Computed values

C replacing O, plus added F, near the interface of an amorphous HfO<sub>2</sub> layer on amorphous InGaZnO<sub>4</sub> (0.9 Å into the a-InGaZnO<sub>4</sub> from interface 1) was studied in TASK (remark: one site in one model; shallow levels aren't counted; includes a wider rearrangement of the stack), where its stable charge with the Fermi level at the VBM of amorphous InGaZnO4 equals 5 e and its stable charge with the Fermi level at the CBM of amorphous InGaZnO4 equals 3 e.
N_O point defect close to the interface of amorphous Al<sub>2</sub>O<sub>3</sub> on amorphous InGaZnO<sub>4</sub> (2.7 Å into the a-Al<sub>2</sub>O<sub>3</sub> from interface 1) was studied in HISS (remark: one site in one model; shallow levels aren't counted; includes a wider rearrangement of the stack; a more oxidized form may be more stable; its depth differs with its charge), where its stable charge with the Fermi level at the VBM of amorphous InGaZnO4 equals 5 e and its stable charge with the Fermi level at the CBM of amorphous InGaZnO4 equals -1 e.